First-principles data

Crystal & System & Functional & Remark & Result \\
\hline
low-cristobalite SiO$_{2}$ (101) facet terminated by single silanols at 4.9/nm² & In atom (bonded to 2 C and O, and to O of the surface) of intact adsorbed InMe2(OiPr), surface coverage 0.61 nm⁻² & PBEsol ΔSCF on r2SCAN+rVV10 geometries & its lab check passed, but had no case like this; its calibration, in a metal, may not carry over; at best metastable, as a reacted form is lower & core-level In 3d5/2 binding energy (from the vacuum level of the adsorbate-free surface, calibrated to one measured line) 450.54 eV \\
bare Pt(111) & In atom (in C2H6In; bonded to 2 C, and to 3 Pt of the surface) of the adsorbed product of the step InMe3 → InMe2* + Me*, coverage 0.94 per nm² & RPBE ΔSCF on r2SCAN+rVV10 geometries & its lab check passed, but had no case like this; the program warned about the relaxation's electronic state; its calibration, in a metal, may not carry over; the product may have lower forms & core-level In 3d5/2 binding energy (from the Fermi level, calibrated to one measured line) 443.37 eV \\